Calculated properties

compound  symmetry  method  theoretical E_gap [eV]  observed
Na7VO6  Pna21  HSE06  3.5  -
Bi2O3  P42/m  r²SCAN  0.5  Bi2O3 (phase not stated): band gap = 2.8 eV (300 K, direct)